Computed values

According to PBEsol, a 2D form of ordered WTe0.25S1.75 has an enthalpy of mixing from the two-dimensional end members WTe2 and WS2 of the same structure type of -2.231 meV atom⁻¹.